Calculated properties

La2 S3 (space group R-3c, #167) by HSE06 hybrid DFT => G_VRH 20.00 GPa, isotropic Young's modulus in the Voigt–Reuss–Hill (VRH) scheme 54.00 GPa, elastic constant C11 99.07 GPa, elastic constant C12 61.28 GPa, elastic constant C13 43.27 GPa, elastic constant C33 67.28 GPa
Sn4Hg2SeS2Te3 (space group Pm) by GGA-PBEsol => mean atomic volume 29.2 Å3/atom